Task: estimate the r²SCAN+rVV10 result for Hg7P4Br6 (P21/c).
Answer: electron mass (at 12° from the normal to the ab plane) 0.30 m_e, electron mass (at 12° from a) 0.36 m_e and electron mass (along b) 0.39 m_e

Q: What does r2SCAN meta-GGA give for Ca2Pd3Ga5 (Ibam, No. 72)?
A: The interband ε2 (0.5 eV) is 82, the interband ε2 (0.75 eV) is 54, the interband ε2 (1 eV) is 43, the interband ε2 (1.25 eV) is 31, the interband ε2 (1.5 eV) is 25 and the interband ε2 (2 eV) is 13.

Q: What does r2SCAN meta-GGA give for Ca4RhPd (C2/c, No. 15)?
A: The elastic constant (C11) is 71.0 GPa, the elastic constant (C12) is 17.1 GPa, the elastic constant (C13) is 21.4 GPa, the elastic constant (C22) is 65.6 GPa, the elastic constant (C23) is 22.4 GPa and the elastic constant (C33) is 72.3 GPa.

Q: What does r²SCAN+rVV10 give for Tl3Er2YS6 (C2/m, No. 12)?
A: The electron mass (normal to the ab plane) is 0.68 m_e, the electron mass (along b) is 1.1 m_e and the electron mass (along a) is 1.1 m_e.